Simulation summary

At the HSE06 hybrid DFT level, K2SI3Br3 in Fmm2 (+2.4% biaxial strain in the (001) plane, other dimensions held) shows a computed band gap of 1.6 eV.
At the DFT (PBEsol) level, InGaAlSb3 in Cm, monoclinic (-1.5% [001] uniaxial strain) shows a lowest optical phonon frequency at Γ (imaginary shown as negative) of 44.58 cm^-1.